Computed values

| Compound | Symmetry | Case | Functional | Remark | Result |
|---|---|---|---|---|---|
| Lu2ReC2 | Pnma | r2SCAN structure, axes b < a < c | HSE06 + Boltzmann transport with a constant mean free path | the same calculation in r2SCAN missed its lab check | 295 K ordinary Hall coeff. (low field, B along a, − for electrons, + for holes) -2.29 ×10⁻¹⁰ m³/C; ordinary R_H at 295 K (H ∥ b, low-field limit, negative if electron-like) 14.0 ×10⁻¹⁰ m³/C; weak-field ordinary Hall constant at 295 K for a c-axis field (positive if hole-like) -0.928 ×10⁻¹⁰ m³/C; directionally averaged low-field Hall coefficient R_0 at T = 295 K 3.60 ×10⁻¹⁰ m³/C |
| Cu4SrAs2 | #166 | after r2SCAN structural relaxation | r2SCAN + SOC + Boltzmann transport with a constant relaxation time | the same calculation in r2SCAN missed its lab check on Hall coefficients for a constant mean free path | 295 K ordinary Hall coeff. (low field, B along a, − for electrons, + for holes) -9.16 ×10⁻¹⁰ m³/C; weak-field ordinary Hall constant at 295 K for a c-axis field (positive if hole-like) 12.6 ×10⁻¹⁰ m³/C; directionally averaged low-field Hall coefficient R_0 at T = 295 K -1.90 ×10⁻¹⁰ m³/C |
| Hg2Sr3 | #127 | after r2SCAN structural relaxation | r2SCAN + SOC + Boltzmann transport with a constant relaxation time | the same calculation in r2SCAN missed its lab check on Hall coefficients for a constant mean free path; a lower, magnetic state may exist; the mean Hall coefficient's sign depends on the scattering that is assumed | 295 K ordinary Hall coeff. (low field, B along a, − for electrons, + for holes) 0.972 ×10⁻¹⁰ m³/C; weak-field ordinary Hall constant at 295 K for a c-axis field (positive if hole-like) 1.38 ×10⁻¹⁰ m³/C; directionally averaged low-field Hall coefficient R_0 at T = 295 K 1.11 ×10⁻¹⁰ m³/C |
| ZrP | #225 | after r2SCAN structural relaxation | HSE06 + Boltzmann transport with a constant mean free path | the same calculation in r2SCAN missed its lab check | low-field Hall coefficient R_0 at T = 295 K -1.86 ×10⁻¹⁰ m³/C |
| AlB2-type VB2 | #191 | - | r2SCAN + Boltzmann transport with electron-phonon scattering | this method missed its lab check on Hall coefficients for a constant mean free path | 295 K ordinary Hall coeff. (low field, B along a, − for electrons, + for holes) -0.137 ×10⁻¹⁰ m³/C; weak-field ordinary Hall constant at 295 K for a c-axis field (positive if hole-like) -0.556 ×10⁻¹⁰ m³/C; directionally averaged low-field Hall coefficient R_0 at T = 295 K -0.276 ×10⁻¹⁰ m³/C; Hall mobility μ_H limited by electron-phonon scattering (T = 295 K, from orientationally averaged quantities) 3.5 cm²/(V s) |
| B2 RhY | - | after r2SCAN structural relaxation | PBEsol + Boltzmann transport with a constant relaxation time | the same calculation in r2SCAN missed its lab check on Hall coefficients for a constant mean free path; the mean Hall coefficient's sign depends on the scattering that is assumed | low-field Hall coefficient R_0 at T = 295 K 0.655 ×10⁻¹⁰ m³/C |
| IrSn4 | I41/acd | r2SCAN structure | r2SCAN + Boltzmann transport with a constant relaxation time | this method missed its lab check on Hall coefficients for a constant mean free path | 295 K ordinary Hall coeff. (low field, B along a, − for electrons, + for holes) 7.15 ×10⁻¹⁰ m³/C; weak-field ordinary Hall constant at 295 K for a c-axis field (positive if hole-like) 7.39 ×10⁻¹⁰ m³/C; directionally averaged low-field Hall coefficient R_0 at T = 295 K 7.23 ×10⁻¹⁰ m³/C |
| Ga4Pt13Y6 | #229 | after r2SCAN structural relaxation | PBEsol + Boltzmann transport with a constant relaxation time | the same calculation in r2SCAN missed its lab check on Hall coefficients for a constant mean free path; the mean Hall coefficient's sign depends on the scattering that is assumed | low-field Hall coefficient R_0 at T = 295 K -2.26 ×10⁻¹⁰ m³/C |
| PtCaSb | #62 | r2SCAN cell and atomic positions, with c > a > b | PBEsol + Boltzmann transport with a constant mean free path | the same calculation in r2SCAN missed its lab check; a component's sign depends on the scattering that is assumed; so anisotropic that a polycrystal's value can lie far from the mean | 295 K ordinary Hall coeff. (low field, B along a, − for electrons, + for holes) 5.75 ×10⁻¹⁰ m³/C; ordinary R_H at 295 K (H ∥ b, low-field limit, negative if electron-like) -2.28 ×10⁻¹⁰ m³/C; weak-field ordinary Hall constant at 295 K for a c-axis field (positive if hole-like) 2.84 ×10⁻¹⁰ m³/C; directionally averaged low-field Hall coefficient R_0 at T = 295 K 2.10 ×10⁻¹⁰ m³/C |
| RuTaP | #62 | r2SCAN cell and atomic positions, with c > a > b | r2SCAN + SOC + Boltzmann transport with a constant relaxation time | the same calculation in r2SCAN missed its lab check on Hall coefficients for a constant mean free path; a component's sign depends on the scattering that is assumed; so anisotropic that a polycrystal's value can lie far from the mean | 295 K ordinary Hall coeff. (low field, B along a, − for electrons, + for holes) 1.43 ×10⁻¹⁰ m³/C; ordinary R_H at 295 K (H ∥ b, low-field limit, negative if electron-like) -9.93 ×10⁻¹⁰ m³/C; weak-field ordinary Hall constant at 295 K for a c-axis field (positive if hole-like) -16.8 ×10⁻¹⁰ m³/C; directionally averaged low-field Hall coefficient R_0 at T = 295 K -8.42 ×10⁻¹⁰ m³/C |
| Pb3Lu5 | #193 | after r2SCAN structural relaxation | r2SCAN + SOC + Boltzmann transport with a constant mean free path | the same calculation in r2SCAN missed its lab check | 295 K ordinary Hall coeff. (low field, B along a, − for electrons, + for holes) -13.7 ×10⁻¹⁰ m³/C; weak-field ordinary Hall constant at 295 K for a c-axis field (positive if hole-like) -5.87 ×10⁻¹⁰ m³/C; directionally averaged low-field Hall coefficient R_0 at T = 295 K -11.1 ×10⁻¹⁰ m³/C |
| Ni2LaSi | #166 | after r2SCAN structural relaxation | r2SCAN + SOC + Boltzmann transport with a constant mean free path | the same calculation in r2SCAN missed its lab check; so anisotropic that a polycrystal's value can lie far from the mean | 295 K ordinary Hall coeff. (low field, B along a, − for electrons, + for holes) 2.37 ×10⁻¹⁰ m³/C; weak-field ordinary Hall constant at 295 K for a c-axis field (positive if hole-like) 3.24 ×10⁻¹⁰ m³/C; directionally averaged low-field Hall coefficient R_0 at T = 295 K 2.66 ×10⁻¹⁰ m³/C |
| IrMg3 | #194 | after r2SCAN structural relaxation | r2SCAN + SOC + Boltzmann transport with a constant mean free path | the same calculation in r2SCAN missed its lab check | 295 K ordinary Hall coeff. (low field, B along a, − for electrons, + for holes) 1.18 ×10⁻¹⁰ m³/C; weak-field ordinary Hall constant at 295 K for a c-axis field (positive if hole-like) 1.19 ×10⁻¹⁰ m³/C; directionally averaged low-field Hall coefficient R_0 at T = 295 K 1.18 ×10⁻¹⁰ m³/C |
| AuScSi | #187 | after r2SCAN structural relaxation | r2SCAN + SOC + Boltzmann transport with a constant mean free path | the same calculation in r2SCAN missed its lab check; a component's sign depends on the scattering that is assumed | 295 K ordinary Hall coeff. (low field, B along a, − for electrons, + for holes) -32.1 ×10⁻¹⁰ m³/C; weak-field ordinary Hall constant at 295 K for a c-axis field (positive if hole-like) 58.4 ×10⁻¹⁰ m³/C; directionally averaged low-field Hall coefficient R_0 at T = 295 K -1.97 ×10⁻¹⁰ m³/C |
| YGa2 | P6/mmm | r2SCAN structure | r2SCAN + Boltzmann transport with a constant mean free path | this method missed its lab check; the lattice has imaginary phonons at 295 K in one or more functionals | 295 K ordinary Hall coeff. (low field, B along a, − for electrons, + for holes) 0.406 ×10⁻¹⁰ m³/C; weak-field ordinary Hall constant at 295 K for a c-axis field (positive if hole-like) 1.35 ×10⁻¹⁰ m³/C; directionally averaged low-field Hall coefficient R_0 at T = 295 K 0.722 ×10⁻¹⁰ m³/C |
| Mg4BaGe3 | #123 | after r2SCAN structural relaxation | PBEsol + Boltzmann transport with a constant relaxation time | the same calculation in r2SCAN missed its lab check on Hall coefficients for a constant mean free path; the mean Hall coefficient's sign depends on the scattering that is assumed | 295 K ordinary Hall coeff. (low field, B along a, − for electrons, + for holes) -0.183 ×10⁻¹⁰ m³/C; weak-field ordinary Hall constant at 295 K for a c-axis field (positive if hole-like) -12.5 ×10⁻¹⁰ m³/C; directionally averaged low-field Hall coefficient R_0 at T = 295 K -4.28 ×10⁻¹⁰ m³/C |